Computed values

Within DFT-LDA, CaAg (Pm-3m) is found to have a bulk modulus of 50 GPa. Within MACE-MPA-0 (machine-learned potential), InAl3AsSb3 (Pmm2) is found to have a bulk modulus of 52 GPa.